Calculations on Sn2Se3Te (P-6m2) (on the lattice of Ti2Se3Te) with r²SCAN yield an average DOS within approximately ±0.4 eV of the Fermi level of 0.405 states/eV per atom.
With PET-OMAD-S (machine-learned potential), we obtain for Ba2Au3Se2Te2 (I4/mmm) an elastic constant C44 of 4.38 GPa and a VRH Poisson's ratio of 0.348.